Computed values

Compound	System	Functional	Remark	Shortest distance from the molecule's O to the surface's Si [Å]	Shortest distance from the molecule's O to the surface's Ti [Å]	Shortest distance from the molecule's Mo to the surface's Si [Å]	Height of the precursor's Mo above the undisturbed layer's top heavy atom [Å]	Net Bader charge of the adsorbed molecule [e]
bare C54-phase TiSi₂(001)	MoO2Cl2 adsorbed on a full inhibitor layer of bis(dimethylamino)dimethylsilane (bound by SiMe2(NMe2)2 → SiC4H12N* + C2H6N*; 1.3 per nm²), less one molecule per cell,, surface cell area 1.57 nm²	r2SCAN+rVV10	the slab has a lower form	1.80	1.89	2.35	-1.4	-2.30